Computed values

Ge dangling bond (backed by three Si) with added OH near the interface of SiO2 on relaxed Si0.75Ge0.25(001), at a depth of 0.6 Å in the Si0.75Ge0.25 from interface 2 by DFT-HSE06 (remark: one site in one model; one charge is only metastable; a lower structure may be missing; the passivant doesn't stay bonded at the defect; the defect moves or rebonds away from this site; its rebonding leaves an atom further out short of a bond; its depth differs with its charge; this method missed its lab check) -> transition level above valence band of Si0.75Ge0.25 (0/-1) 1.79 eV, transition level above valence band of Si0.75Ge0.25 (0/-2) 1.38 eV
amorphous indium gallium zinc oxide with an atomic ratio of In:Ga:Zn = 3:2:1, In atom (bonded to 6 O; 3.47 Å from the defect) at interstitial H (charge -1; as H on metal; nearest metals In at 1.8 Å, Ga at 2.4 Å, Ga at 2.9 Å, In at 2.9 Å and Zn at 3.0 Å) by LAK on r2SCAN geometries (remark: such values missed their lab check, which had only other elements; a learned potential made the glass; usually not the lowest form at this charge) -> quadrupole coupling C_Q of ¹¹⁵In -159 MHz
bare (10-10) face of GaN, Al atom (bonded to 3 C, and to N of the surface) of intact adsorbed AlEt3, adsorbed at a surface density of 1.01 × 10¹⁴ per cm² by r2SCAN on r2SCAN+rVV10 geometries (remark: at best metastable, as a reacted form is lower) -> Bader charge of Al (ground state) 2.30 e, Bader charge of Al (with the core hole, counting its charge) 2.32 e, adsorbate's gain of Bader electrons with the core hole (which overstates the charge transfer) 0.31
gaseous GeH(CF3), name: hydrido(trifluoromethyl)germanium by binary-encounter-Bethe (BEB) theory on G0W0 levels//ωB97X-D3(BJ) (remark: not checked against measurements) -> total electron-impact ionization cross section at 100 eV 8.73 Å², total electron-impact ionization cross section at 200 eV 7.50 Å², total electron-impact ionization cross section at 500 eV 4.73 Å², total electron-impact ionization cross section at 1000 eV 2.96 Å²
ZrHfO4 (Pc), Y–Y defect pair (Y_Zr–Y_Zr), defect with net charge 0 in the polar orthorhombic polymorph, (001) planes occupied alternately by hafnium and zirconium by DFT-r2SCAN -> Bader charge of O (one atom 1.1 Å from the defect's centre) -1.35 e, Bader charge of O (one atom 1.9 Å from the defect's centre) -1.34 e, Bader charge of O (one atom 2.4 Å from the defect's centre) -1.33 e, Bader charge of O (mean over 2 atoms 2.8 Å from the defect's centre) -1.35 e, Bader charge of O (one atom 3.0 Å from the defect's centre) -0.75 e, Bader charge of Hf (one atom 3.1 Å from the defect's centre) 2.65 e
isolated Co_ad on Pt(111) with a 1/4 ML C adlayer by r2SCAN+rVV10 (remark: the added element's arrangement is assumed) -> distance to the nearest C atom (at the easiest hop's saddle) 2.01 Å, height above the clean surface's outermost atom (at the easiest hop's saddle) 0.99 Å, Bader charge (at the easiest hop's saddle) 0.76 e, magnitude of its Hirshfeld spin moment (at the easiest hop's saddle) 2.20 μB
the reaction SiH2N(CH3)2* → N(CH3)2* + SiH2* on Mo/Si-terminated tetragonal MoSi2(110) by rev-vdW-DF2 (remark: this method missed its lab check) -> activation barrier from the adsorbed reactant 0.58 eV
amorphous SiO2 with 1.4 free OH groups per square nanometre, reaction Si(acnac)* + Hacnac(g) → Si(acnac)2* + H* (on O) (acnac = 4-iminopent-2-en-2-olate) at a top Si atom (originally bonded to 4 O), A = 1.45 nm² per surface cell by HSE06-D3(BJ)//r2SCAN+rVV10 (remark: not checked against measurements; a state may be metastable; another Si also takes a fifth neighbour, which the equation doesn't show; one patch of a glass that a learned potential made; the site is in a strained three-membered ring; the surface is metastable, as it has a lower form) -> reaction energy of the ligand's uptake -0.55 eV
α-quartz GeO2 (P3121), interstitial H, charge +1, C1 symmetry, local vibrational mode: the highest of 3, mainly a stretch of O-H by DFT-r2SCAN (remark: rough, as the stretch pulls hard on its neighbours) -> isotope shift of the harmonic wavenumber (D in place of the defect's H) -884.7 cm-1, harmonic H/D wavenumber ratio (D in place of the defect's H) 1.371, isotope shift of the harmonic wavenumber (¹⁸O in place of ¹⁶O at an O 0.99 Å from the defect's H) -11.2 cm-1
initially bare Al(100), after adsorbing 9.4 S per nm², 1.27 nm² cell by r2SCAN+rVV10 (remark: a rebuilt layer, which a real surface needn't reach) -> mean Bader charge before the modification (surface Al bonded to 2 S of the added atoms) 0.00 e, mean Bader charge after the modification (surface Al bonded to 2 S of the added atoms) 1.09 e, mean length of the intact back bonds to Al before the modification (surface Al bonded to 2 S of the added atoms) 2.841 Å, mean length of the intact back bonds to Al after the modification (surface Al bonded to 2 S of the added atoms) 2.941 Å
an extra Sn atom in amorphous SiBCN with 8% H, charge +4, Fermi level at mid-gap, mean over cells' lowest sites by HSE06 on r2SCAN geometries (remark: not checked against measurements; the glass is a bond-switching model; the guest binds to a flaw of the glass in some cells; the glass settled further in some cells) -> solution energy (against a free Sn atom) 1.56 eV
beta-Si3N4, O–O defect pair (O_N–O_i), nitrogen site having 3 silicon neighbours, mean distance 1.74 Å, excess of spin-up over spin-down worth 1 μB at charge -2 and 0 μB at charge -3 by DD-r2SCAN (remark: one charge is never the lowest (negative U); one vibration describes it poorly; such values missed their lab check) -> Huang Rhys factor (charge -2, from the geometry of charge -3) 36, effective phonon energy (charge -2, along the -2/-3 configuration coordinate) 51 meV, Huang Rhys factor (charge -3, from the geometry of charge -2) 40, effective phonon energy (charge -3, along the -2/-3 configuration coordinate) 44 meV, emission width at 0 K (hole capture at charge -3) 0.51 eV
amorphous HfO2 with 6.7 OH per nm², surface O atom (bonded to H and Hf, and to Ge of the adsorbate; 0.1 Å below the adsorbate-free surface's top heavy atom; one of 2 alike) beside intact adsorbed GeCl4, coverage 0.84 per nm² by PBEsol ΔSCF on r2SCAN+rVV10 geometries (remark: its lab check passed, but had no case like this; one small patch, and a learned potential made the glass; at best metastable, as a reacted form is lower) -> core-level O 1s binding energy (from the vacuum level of the adsorbate-free surface, calibrated to one measured line) 536.65 eV, core-level O 1s binding-energy shift (relative to the substrate's own line) 2.14 eV
sphalerite ZnSe, Ge-for-Zn substitution, charge state +2, free-carrier scattering neglected, defect concentration 1 × 10²⁰ cm⁻³ by PBEsol (partly with r2SCAN force constants) + T-matrix and Boltzmann transport (remark: the same calculation in r2SCAN missed its lab check on dopants that give free carriers; the defect's scattering is probably a little low; the change in the bonds probably reaches beyond the atoms calculated) -> mean phonon-defect scattering rate from the force-constant change alone (0.5 THz) 0.021 ns⁻¹, mean phonon-defect scattering rate from the force-constant change alone (1 THz) 0.38 ns⁻¹, mean phonon-defect scattering rate from the force-constant change alone (1.5 THz) 9.2 ns⁻¹, mean phonon-defect scattering rate from the force-constant change alone (2 THz) 60 ns⁻¹, mean phonon-defect scattering rate from the force-constant change alone (3 THz) 33 ns⁻¹
a free-standing (-111) film of 6 cation layers cut from monoclinic (P21/c) ZrO2, 2×1 cell, bare, doped with 2 La for Zr and 1 O vacancy per 89 Å² cell, dopants in the outermost cation layer by r2SCAN+rVV10 (remark: not checked against measurements) -> mean effective coordination number of La 5.45, mean bond length of La 2.376 Å, mean Bader charge of La 2.15 e, shortest distance from La to La 3.87 Å, shortest distance from La to O vacancy 2.07 Å, mean change in the bond vectors far from the dopants 0.00 Å
one B atom on free-standing monolayer 1H-WS2 with two S vacancies, one in each face and as close as they can be by r2SCAN+rVV10 (remark: barely checked against measurements) -> binding energy (at its deepest site, against the free atom, positive if bound) 5.42 eV, energy relative to an adatom on the pristine sheet (at its deepest site) -3.36 eV
sinoite (Si2N2O), B–O defect pair (B_Si–O_N), charge +1, spin 1/2, about C1 symmetry, nucleus: B with 1 O at 1.35 Å and 2 N at 1.44 to 1.55 Å, part of the defect, 1.55 Å from the atom with the most spin by DFT-HSE06 (remark: in a test radical the isotropic part was over 25% off the all-electron value) -> isotropic ¹¹B hyperfine coupling a -22.3 MHz, axial ¹¹B hyperfine coupling b (A∥ = a + 2b) 2.82 MHz
AlInP2 (P-4m2), Ir-for-In substitution by DFT-HSE06 (remark: a charge may not be stable) -> highest stable charge 2 e, lowest stable charge -2 e
amorphous In-Ga mixed oxide with a molar In-to-Ga ratio of 1:2, In atom (bonded to 5 O; to 6 O without the defect; 2.72 Å from the defect) at interstitial H (charge -1; as H on metal; nearest metals In at 1.8 Å, Ga at 1.9 Å, Ga at 2.6 Å, In at 2.7 Å and Ga at 3.2 Å) by LAK on r2SCAN geometries (remark: such values missed their lab check, which had only other elements; a learned potential made the glass; usually not the lowest form at this charge) -> quadrupole coupling C_Q of ¹¹⁵In 257 MHz
the reaction SiH3SiH2* → SiH3* + SiH2* on Si-terminated Mo3Si(110) precovered with 14.8 Si per nm², 1.35 nm² cell by optB88-vdW//rev-vdW-DF2 (remark: the same calculation in rev-vdW-DF2 missed its lab check on clean surfaces' barriers; the surface itself rearranges; an adsorbed state may be short-lived; the layer has a lower arrangement that the search missed) -> reverse activation barrier from the separately adsorbed products 1.87 eV
cassiterite (SnO2), Pt-for-Sn substitution, charge +1, spin 1/2, about D2h symmetry, nucleus: Sn with 6 O at 2.06 to 2.11 Å, 3.73 Å from the atom with the most spin, mean of 4 alike by DD-PBE0 on HSE06 geometries -> net spin on the atom (in its Voronoi cell) 0.000 electrons
P on Zr's site in amorphous Ru50Zr50, mean over sites by PBEsol on r2SCAN geometries (remark: not checked against measurements; a learned potential made the glass; only 1 site gave a value; sites were chosen for an easy hop of the host's atom) -> barrier to hop into a neighbouring Zr vacancy 0.13 eV
amorphous In-Ga-Zn oxide (In:Ga:Zn = 2:1:3), O atom (bonded to 2 In and 2 Zn at 1.97 to 2.28 Å), defect-free, quenched sample 6 by r2SCAN with semicore states (remark: such values missed their lab check; a learned potential made the glass) -> quadrupole coupling C_Q of ¹⁷O 2.53 MHz
Zn3MgSe4 (P-43m), La-for-Mg substitution, ordered compound, μ_i set to the pure elements by rev-vdW-DF2 with HSE06 band edges (remark: not checked against measurements) -> formation energy with Fermi level in mid gap -0.34 eV, most stable charge with Fermi level in mid gap 1 e